{"compound": "HfNiSi", "space_group": "Pnma", "system": "electron carriers", "method": "r2SCAN + spin-orbit coupling", "remark": "The undoped crystal's own electrons and holes change the coefficient by 10 μV/K or more up to 10²¹ per cm³ at 300 K, up to 10²¹ at 600 K and up to 10²¹ at 900 K, and the second set's often at heavier doping and lower temperature too. Those values hang on the overlap, and on giving electrons and holes the same relaxation time. HSE06 gives these bands no gap", "S (300 K, doping 1e+18 cm⁻³) [μV/K]": -44, "S (300 K, doping 1e+19 cm⁻³) [μV/K]": -45, "S (300 K, doping 1e+20 cm⁻³) [μV/K]": -53, "S (300 K, doping 1e+21 cm⁻³) [μV/K]": -65}